rev-vdW-DF2 gives Rh(C2H4)2Cp adsorbed on Rh(111) precovered with 10.2 O per nm² (periodic surface cell of 1.57 square nanometres) a maximum Rh–C bond distance in the adsorbate of 2.30 Å and a d_max(C-C) within the adsorbate of 1.44 Å.